Calculated properties

Iron on the molybdenum site (FeMo) (site 2 of 4) in ordered W$_{0.375}$Mo$_{0.625}$ (No. 99) (1 out of 20) was studied in DFT (PBEsol), where its density of states N(E) averaged over approximately E$_{F}$ ± 0.4 eV equals 0.615 states/eV per atom, its spin polarisation in the vicinity of the Fermi level equals 2.74 %, its total magnetic moment per cell equals 2.715 Bohr magnetons and its maximum local spin moment equals 2.291 Bohr magnetons. Within DFT (PBEsol), a neutral Ag vacancy (16-fold site) in Pt7Ag6 (R-3m) (52-atom cell) is found to have a density of states N(E) averaged over approximately E$_{F}$ ± 0.4 eV of 0.519 states/eV per atom. YRu4P2 (P42/mnm) was studied in HSE06 hybrid DFT, where its density of states N(E) averaged over approximately E$_{F}$ ± 0.4 eV equals 0.516 states/eV per atom. Iron on the tin site (FeSn) in Ti$_{2}$Sn (No. 194) (1 out of 12) was studied in r2SCAN+rVV10, where its density of states N(E) averaged over approximately E$_{F}$ ± 0.4 eV equals 0.910 states/eV per atom. Within DFT (PBEsol), a neutral N interstitial in VSiSb (P4/nmm) (24-atom cell) is found to have a density of states N(E) averaged over approximately E$_{F}$ ± 0.4 eV of 0.417 states/eV per atom. In substituting for Au in SrMgAu2Ge2 (C2/m) (1 in 8) was studied in vdW-DF2, where its density of states N(E) averaged over approximately E$_{F}$ ± 0.4 eV equals 0.386 states/eV per atom. Within r2SCAN+D3(BJ), chlorine on the selenium site (ClSe) (site 1 of 6) in NbMo$_{3}$Se$_{6}$Te$_{2}$ (No. 1) (1 out of 12) is found to have a density of states N(E) averaged over approximately E$_{F}$ ± 0.4 eV of 0.472 states/eV per atom. NbCo$_{2}$ (No. 63) was studied in r2SCAN meta-GGA, where its density of states N(E) averaged over approximately E$_{F}$ ± 0.4 eV equals 1.141 states/eV per atom, its spin polarisation in the vicinity of the Fermi level equals -20.11 % and its maximum local spin moment equals 1.804 Bohr magnetons. Y$_{2}$Ir$_{3}$Rh (No. 166) was studied in r2SCAN meta-GGA, where its density of states N(E) averaged over approximately E$_{F}$ ± 0.4 eV equals 0.701 states/eV per atom. Within rMS-RPBEl, a substitutional Si impurity at the Al site in hexagonal Al3Pd2Ce (P6/mmm) (16.7% Si) is found to have a density of states N(E) averaged over approximately E$_{F}$ ± 0.4 eV of 0.979 states/eV per atom, a spin polarisation in the vicinity of the Fermi level of 55.56 %, a total magnetic moment per cell of 1.614 Bohr magnetons and a maximum local spin moment of 0.693 Bohr magnetons. Hf$_{4}$Zr$_{4}$Ir$_{4}$Co$_{3}$Ni (No. 215) was studied in r2SCAN meta-GGA (remark: not the ground state), where its density of states N(E) averaged over approximately E$_{F}$ ± 0.4 eV equals 0.605 states/eV per atom, its spin polarisation in the vicinity of the Fermi level equals 17.41 %, its maximum local spin moment equals 1.717 Bohr magnetons and its energy relative to the composition-weighted average of HfZrIrCo and HfZrIrNi in their F$\bar{4}$3m forms equals 2.668 meV/atom. Within DFT-LDA, a neutral arsenic-site vacancy (VAs) (5-fold site) in Ca$_{2}$Cu$_{4}$GeAs$_{3}$ (No. 115) (cell size N$_{atoms}$ = 30) is found to have a density of states N(E) averaged over approximately E$_{F}$ ± 0.4 eV of 0.312 states/eV per atom. Within DFT (PBEsol), indium on the bismuth site (InBi) in LaNiBi (No. 194) (1 out of 12) is found to have a density of states N(E) averaged over approximately E$_{F}$ ± 0.4 eV of 0.625 states/eV per atom. Within BEEF-vdW, a neutral yttrium-site vacancy (VY) in MgYPt$_{2}$ (No. 225) (cell size N$_{atoms}$ = 32) is found to have a density of states N(E) averaged over approximately E$_{F}$ ± 0.4 eV of 0.404 states/eV per atom. Within DFT (PBEsol), aluminum on the germanium site (AlGe) in Ti$_{4}$Co$_{7}$Ge$_{6}$ (No. 229) (1 out of 12) is found to have a density of states N(E) averaged over approximately E$_{F}$ ± 0.4 eV of 0.707 states/eV per atom. Within r2SCAN meta-GGA, WMo$_{2}$CrN$_{4}$ (No. 187) is found to have a density of states N(E) averaged over approximately E$_{F}$ ± 0.4 eV of 0.520 states/eV per atom.